Simulation summary

r2SCAN predicts that the 193Ir Mössbauer spectrum of La-Zr-Ir compound LaZrIr (space group P4/nmm, #129) has an Ir isomer shift δ (vs. Ir metal) of 2.55 mm/s.
r²SCAN with spin–orbit coupling gives Ba3LaInO6 (space group R-3c) a magnitude of the valence-band spin splitting of 0.00 meV, a valence-band spin-splitting coefficient α of 0.00 eV Å, an energy separation of the spin-split conduction bands of 0.00 meV and a spin-splitting coefficient α for conduction electrons of 0.00 eV Å.
r2SCAN gives the Pt-Cu-Sn compound Pt3CuSn (space group C2/c, #15) a Pt–Cu nearest-neighbor distance of 2.64 angstrom and a Pt–Sn nearest-neighbor distance of 2.70 angstrom.
r2SCAN gives the Y-Ir-Al compound YIrAl4 (space group Cmcm, #63) a R(450 nm) of 54 %, a R(550 nm) of 56 %, a R(633 nm) of 60 % and a R(650 nm) of 60 %.
r2SCAN predicts that the Ti-Ag-In compound TiAgIn (space group Cmcm, #63) has a product of resistivity and electron mean free path along the least favourable axis of 47.6 ×10⁻¹⁶ Ω m².
r2SCAN gives Sc8PTe4S3 (space group R-3m) a g(EF) of 0.36 per eV per atom.
HSE06 predicts that MnKP2Se7 (space group P1, #1) has a calculated direct gap Eg^dir of 0.57 eV.
r2SCAN gives the Y-Zn-Al compound Y2ZnAl3 (space group P63/mmc, #194) a g(EF) of 0.72 per eV per atom.